DFT results

r²SCAN run on TiNbSbO6 [P-1] finished: field gradient Vzz (Ti) = -1.98 ×10²¹ V/m², field gradient's asymmetry (Ti) = 0.45, quadrupole coupling size (Ti) = 11.8 MHz, highest NQR line (Ti) = 2.48 MHz, field gradient Vzz (Nb) = -5.00 ×10²¹ V/m², field gradient's asymmetry (Nb) = 0.68